| Formula | Space group | Case | Method | Remark | Result |
|---|---|---|---|---|---|
| amorphous ZrF4 | - | reaction Zr* + F* + HBr(g) → ZrBr* + HF(g) at a top Zr atom (originally bonded to 6 F), 1.39 nm² cell | ωB97M-V//r2SCAN+rVV10 | not checked against measurements; one site of one small amorphous model | energy change on ligand uptake 0.28 eV |
| gas-phase dissociative ionization e⁻ + FeCpMe(CO)2 → FeMe(CO)2⁺ + Cp + 2 e⁻ | - | - | PBE0-D3(BJ)//ωB97X-D3(BJ) | not checked against measurements; a ground state's spin is unsure | thermodynamic threshold energy at 0 K 10.55 eV |
| amorphous Si₂N₂O surface bearing 1.7 NH₂ groups, 3.4 OH groups and 3.4 NH groups per square nanometer | - | etch step (*NH)2(*O)SiF + HF(g) → (*NH)(*O)SiF2 + *NH2 (HF breaking the Si-N back bond), reactant geometry at the Si center: r(Si-F) = 1.59 Å, r(Si-O) = 1.64 Å, r(Si-N) = 1.69, 1.71 Å, the 1.71 Å bond dissociates, in-plane cell area 1.18 nm² | transition-state theory on RPBE//r2SCAN+rVV10 | r2SCAN+rVV10 missed its lab check on barriers; a higher saddle may lie on the way; its edge-sharing tetrahedra may be unusually reactive; one patch of a glass that a learned potential made; one site of one small amorphous model; the surface is metastable, as it has a lower form | log10(k/s⁻¹) for barrier crossing from the adsorbed state at 25 °C -8.7; log10(k/s⁻¹) for barrier crossing from the adsorbed state at 250 °C 0.5; log10(k/s⁻¹) for barrier crossing from the adsorbed state at 600 °C 5.3 |
| amorphous In-Ga-Zn oxide (In:Ga:Zn = 2:1:2) | - | O atom (neighbours Zn at 1.97 Å (which has 4 O), In at 2.05 Å (4 O), In at 2.17 Å (6 O), Zn at 2.44 Å (5 O); 2.22 Å from the defect) at an O vacancy (charge +2; the missing O was bonded to 2 In, 1 Ga and 1 Zn; nearest metals Zn at 2.0 Å, Ga at 2.5 Å, In at 2.6 Å, In at 2.7 Å and Ga at 2.8 Å), 1 eV broadening, energy scale calibrated to ZnO's measured peak | LAK with a full core hole on r2SCAN geometries | not checked against measurements; a learned potential made the glass | oxygen K-edge photoabsorption cross section at peak 1 of 3 0.78 Mb; σ_peak (O K-edge, 2nd of 3 peaks) 1.00 Mb; σ_peak (O K-edge XAS, peak 3 of 3) 0.43 Mb |
| amorphous Ga-Zn oxide (Ga:Zn = 1:2) | - | O atom (bonded to 2 Ga and 2 Zn; 3.32 Å from the defect) at an O vacancy holding one H (charge -1; as H on metal; the missing O was bonded to 2 Ga and 1 Zn; nearest metals Zn at 1.8 Å, Ga at 1.9 Å, Ga at 2.1 Å, Zn at 2.7 Å and Ga at 3.4 Å) | HSE06 on r2SCAN geometries | such values missed their lab check; a learned potential made the glass; metals trap two of the electrons, and in HSE06 such forms are almost never as stable as charge +1 | C_Q(¹⁷O) -1.66 MHz |
| gas-phase dissociative ionization e⁻ + Sc(NH2)(NEtMe)2 → Sc(NH2)(NEtMe) + NEtMe⁺ (rearranged) + 2 e⁻ | - | - | r2SCAN-D4//ωB97X-D3(BJ) | not checked against measurements | thermodynamic threshold energy at 0 K 8.88 eV |
| nitrided SiO₂ on Si₀.₇₅Ge₀.₂₅(110) biaxially strained to Si | - | O atom (bonded to 2 Si at 1.62 to 1.63 Å with an angle of 133°; 1.6 Å from the defect's centre; 5.6 Å into the amorphous SiO2 from the interface) at a Si dangling bond (backed by three O) (charge 0; spin moment 1 μB; 6.1 Å into the amorphous SiO2 from the interface) in a stack | HSE | one small model of the interface | IAO atomic charge of oxygen in the electronic ground state -0.91 e |
| alpha-Al₂O₃ | - | silicon–silicon complex (Si_Al–Si_Al), charge -1, spin 1/2, about C3 symmetry, nucleus: Si with 3 O at 1.63 Å and 1 Si at 2.15 Å, part of the defect, 2.15 Å from the atom with the most spin | HSE | this charge is never the stable one | Voronoi spin population of the atom 0.005 electrons; integrated s spin density inside the atomic PAW sphere 0.001 electrons; p-orbital spin population in the atom's PAW sphere 0.002 electrons |
| TiF4 adsorbed on Al-terminated Al3Ti(110) precovered with 15.0 F per nm² | - | 1.4 nm² cell | rev-vdW-DF2 | this method missed its lab check on clean surfaces; the surface itself rearranges; an adsorbed state may be short-lived; the layer has a lower arrangement that the search missed; may include a further rebuilding of the surface; it binds differently on the clean surface | ΔΔE_ads vs. clean surface (positive = weaker binding) 2.01 eV |
| beta-Ga2O3 | C2/m | Be on Ga's site next to Li on Ga's site, charge 0, spin 1/2, on the Ga site with 4 O at a mean 1.84 Å and the Ga site with 4 O at a mean 1.84 Å, about C1 symmetry, nucleus: O with 2 Ga at 1.87 to 1.96 Å and 1 Li at 1.93 Å, with the most spin | HSE | - | principal component of A(¹⁷O) with the smallest absolute value 25.2 MHz; intermediate-magnitude principal value of the ¹⁷O hyperfine tensor 27.0 MHz; largest-magnitude principal value of the ¹⁷O hyperfine tensor -284 MHz; core spin-polarisation contribution to A_iso(¹⁷O) 88.3 MHz |
| a shorted capacitor of polar (Pca21) Hf0.5Zr0.5O2 (001) between W(110) electrodes | - | 8 cation planes thick, ordered alloy, bcc W strained to fit the film, abrupt single-domain model, polarization counted from cubic fluorite, with 1/2 N added for each outermost cation at its top interface, polarized toward the top interface | LDA on r2SCAN+rVV10 geometries | not checked against measurements | out-of-plane E-field in the film (negative if depolarizing) 2.2 MV/cm |
| 6-coordinate surface site on α-AlF₃(011̄2) | - | reaction Al(NMe2)* + 2 F* → Al vacancy + AlF2(NMe2)(g) at a top Al atom (originally bonded to 6 F), surface unit cell of 1.92 nm² | RPBE//r2SCAN+rVV10 | not checked against measurements | energy change on desorption of the etch product 2.52 eV |